Calculated properties

compound	symmetry	method	hole mass (at 4° from [01−1]) [m_e]	hole mass (at 6° from a) [m_e]
C<sub>17</sub>H<sub>16</sub>ClN<sub>3</sub>O<sub>2</sub>	#2	r2SCAN+rVV10	4.1	9.9